Task: estimate the GGA-PBEsol result for AlCu2BS4 (space group Fmm2).
Answer: median photon energy of the optical transitions 5.606 eV and total-energy difference E − E(ordered I-4) 32.65 meV per atom

Q: What does r²SCAN give for VCoNiSi3 (space group R3m) (+1.5% uniaxial strain along [1-100])?
A: The median photon energy of the optical transitions is 2.581 eV, the strain-induced change in total energy is 2.553 meV per atom and the σ_uniaxial (tensile > 0) is 4.178 GPa.

Task: estimate the r²SCAN result for CaCsSbCl6 (space group P312) (biaxially strained by +0.5% in the (0001) plane).
Answer: median photon energy of the optical transitions 7.906 eV, strain-induced change in total energy 0.102 meV per atom and average of the two in-plane principal stresses (tension taken as positive) 0.127 GPa

Task: estimate the r²SCAN-L result for Zn2BaAs2 (space group P-3m1) (under biaxial strain of +2% in the (0001) plane, other dimensions fixed).
Answer: median photon energy of the optical transitions 3.150 eV, strain-induced change in total energy 5.626 meV per atom and average of the two in-plane principal stresses (tension taken as positive) 2.296 GPa

Task: estimate the r²SCAN result for ZnCu2GeSe4 (space group I-4).
Answer: median photon energy of the optical transitions 3.231 eV

Q: What does HSE06+BSE give for Sr2SH2 (space group P-3m1) ([1-100], [0001] shear strain component = +4.5%)?
A: The median photon energy of the optical transitions is 5.714 eV.

Task: estimate the TASK result for SnHfPb2O6 (space group P4/mmm).
Answer: median photon energy of the optical transitions 7.842 eV

Task: estimate the LAK result for ordered Cs0.5Rb0.5LaO2 (space group P-6m2) (uniaxial strain ∥ [1-100]: -3%).
Answer: median photon energy of the optical transitions 8.983 eV, strain-induced change in total energy 7.910 meV per atom and σ_uniaxial (tensile > 0) -3.795 GPa

Q: What does GGA-PBEsol give for PbGe3Te4 (space group R3m) (P = 3 GPa)?
A: The median photon energy of the optical transitions is 1.489 eV.

Task: estimate the r²SCAN result for In2MgSe4 (space group I422) (P = 4 GPa).
Answer: median photon energy of the optical transitions 4.502 eV

Task: estimate the mBEEF result for HfAc2N2O2 (space group I4/mmm).
Answer: median photon energy of the optical transitions 7.191 eV

Task: estimate the GGA-PBEsol result for GaCs3F6 (space group I4/mmm).
Answer: median photon energy of the optical transitions 13.03 eV